DFT results

Formula	Symmetry	System	Method	Remark	Surface energy per unit area [J m-2]
trigonal Zn2RbCsP2(11-20) slab	P-3m1	film 4.1 angstroms in thickness	LDA	doubtful: it includes the strain energy of another functional's geometry	0.5